Calculated properties

BaBiFMg (space group P4/nmm, #129), (101) surface plane, outermost layer Ba, subsurface MgF; r²SCAN+rVV10; outward displacement of the outermost Ba atoms relative to the slab centre -0.34 Å
Ga5PtU (space group P4/mmm, #123), (112) surface plane, outermost layer 2 Ga, subsurface UPtGa; r2SCAN; outward displacement of the outermost Ga atoms relative to the slab centre 0.09 Å
GaMgN (space group P4/nmm, #129), (110) surface plane, outermost layer GaMgN, subsurface GaMgN; r2SCAN; outward displacement of the outermost Mg atoms relative to the slab centre -0.12 Å; outward displacement of the outermost Ga atoms relative to the slab centre 0.28 Å; outward displacement of the outermost N atoms relative to the slab centre -0.04 Å
O4PbZr (space group I41/a, #88), (112) surface plane, outermost layer 2 O, subsurface O; r2SCAN; outward displacement of the outermost O atoms relative to the slab centre -0.03 Å
CrS3Sc (space group R-3, #148), (0001) surface plane, outermost layer Sc, subsurface 3 S; r2SCAN; outward displacement of the outermost Sc atoms relative to the slab centre -1.95 Å
GeS3Sr (space group C2/m, #12), (11-1) surface plane, outermost layer S, subsurface S and GeS; r²SCAN+rVV10; outward displacement of the outermost S atoms relative to the slab centre 0.02 Å
B2FeW2 (space group P4/mbm, #127), (100) surface plane, outermost layer half a plane of Fe, subsurface B; r2SCAN; outward displacement of the outermost Fe atoms relative to the slab centre -0.06 Å
Ba4In2S5Te2 (space group P4/mbm, #127), (100) surface plane, outermost layer Ba (out of BaS2), subsurface Te, 2 S (out of BaS2) and Ba2In2S; r²SCAN+rVV10; outward displacement of the outermost Ba atoms relative to the slab centre -0.32 Å
Au2Ga2ScZr (space group P-6m2, #187), (0001) surface plane, outermost layer half a plane of Sc, subsurface Au; r2SCAN; outward displacement of the outermost Sc atoms relative to the slab centre -0.41 Å
Ba3CaO9Sb2 (space group C2/c, #15), (001) surface plane, outermost layer half a plane of BaO, subsurface O and Sb; r2SCAN; outward displacement of the outermost Ba atoms relative to the slab centre 0.03 Å; outward displacement of the outermost O atoms relative to the slab centre -0.45 Å
orthorhombic barium metagermanate, (001) surface plane, outermost layer O, subsurface Ba; r2SCAN; outward displacement of the outermost O atoms relative to the slab centre -0.12 Å
FeNi2O4 (space group Fd-3m, #227), (100) surface plane, outermost layer half a plane of Fe, subsurface Ni2O4; r2SCAN; outward displacement of the outermost Fe atoms relative to the slab centre -1.25 Å